Simulation summary

- U2Pd2In (P4/mbm): r2SCAN sizes of spin moments (with spin-orbit coupling, U) 2.18 μB
- ScHfGa2 (#123): r2SCAN sizes of spin moments (with spin-orbit coupling, Sc) 0.31 μB, net spin moment (with spin-orbit coupling) 0.37 μB per formula unit
- Bi2ZnFeO6 (#99): r²SCAN+U sizes of spin moments (with spin-orbit coupling, Fe) 3.37 μB
- Mg4TiAu5 (Pmmm): r2SCAN sizes of spin moments (with spin-orbit coupling, Ti) 0.82 μB